DFT results

Task: estimate the hybrid DFT (HSE06) result for Cd substituting for Zr in monoclinic zirconium oxide (charge -1, spin 1/2, about C1 symmetry, nucleus: Zr with 7 O at 1.99 to 2.32 Å, 4.71 Å from the atom with the most spin) (remark: this charge is never the stable one; the isotropic part is numerically unsure by about 3 MHz; the isotropic part lacks core polarization).
Answer: A(⁹¹Zr) principal value (smallest in magnitude) -6.88 MHz, intermediate-magnitude principal value of the ⁹¹Zr hyperfine tensor -7.02 MHz and zirconium-91 principal hyperfine coupling (largest in magnitude) -10.2 MHz